Formula  Space group  Case  Theory  Remark  Formation energy [eV]
MgAl<sub>2</sub>  P-3m1  neutral interstitial Mg, Al-rich environment, 24 atoms per supercell  PBEsol  -  3.12
Pd  Fm-3m  neutral B interstitial, 27-atom cell, from the pure elements  PBE  -  -1.10
MgZnO2  P-4m2  neutral Zn vacancy, 32-atom cell, from the pure elements  r²SCAN  -  6.60
Al<sub>3</sub>B<sub>5</sub>N<sub>8</sub>  Cm  neutral vacancy on the N sublattice (site 7 of 8), 32-atom supercell, referenced to the pure elements  r2SCAN+D4  doubtful: it includes the strain energy of another functional's geometry  6.81
Sc<sub>5</sub>AlN<sub>6</sub>  P2/m  neutral vacancy on the N sublattice (site 3 of 4), 24-atom supercell, referenced to the pure elements  SCAN  doubtful: it includes the strain energy of another functional's geometry  4.02
InCuGa<sub>2</sub>O<sub>4</sub>  P-6m2  neutral vacancy on the O sublattice (next to 3 Ga and 1 In), 32-atom supercell, referenced to the pure elements  PBEsol  -  4.46
NaZnAs  P4/nmm  neutral O interstitial, 24-atom cell, from the pure elements  SevenNet-l3i5 (machine-learned potential)  -  -1.53
SnGeSTe  R3m  neutral vacancy on the Te sublattice, 28-atom supercell, referenced to the pure elements  r2SCAN+rVV10  -  2.12
YGe<sub>2</sub>NbO<sub>8</sub>  I-4  neutral interstitial Nb, 24-atom supercell, referenced to the pure elements  MACE-MPA-0 (machine-learned potential)  -  2.12
C16 Al<sub>2</sub>Cu  -  neutral Al on the Cu site, Al-rich environment, 24 atoms per supercell  LDA  doubtful: it includes the strain energy of another functional's geometry  0.16
Cd3Hg3S2Se4  P3m1  neutral Hg vacancy (site 1 of 3), 36-atom cell, from the pure elements  MACE-MPA-0+D3(BJ) (machine-learned potential)  -  1.87
Pt5InPb  P4/mmm  neutral In-on-Pt antisite (12-fold site), 28-atom cell, from the pure elements  PW91  doubtful: it includes the strain energy of another functional's geometry  -0.13